First-principles data

Crystal, Theory, Remark, Result
isolated Bi(ads) at step B (triangular microfacet) of Al(111), transition-state theory on PBEsol with r2SCAN+rVV10's prefactor, "the same calculation in r2SCAN+rVV10 missed its lab check on barriers; only a scale, as the barrier is under 3 kT", hop frequency per pathway on the terrace at 400 °C 9.7e+10 s⁻¹
a single Pt adatom at a B step (with a triangular microfacet) of Pd(111), transition-state theory on PBEsol, "the same calculation in r2SCAN+rVV10 missed its lab check on barriers; the adatom is metastable, as it's lower once it enters or rearranges the surface; the program warned about an electronic state", hop frequency per pathway on the terrace at 25 °C 5e+09 s⁻¹; hop frequency per pathway on the terrace at 100 °C 1.6e+10 s⁻¹; hop frequency per pathway on the terrace at 250 °C 6.1e+10 s⁻¹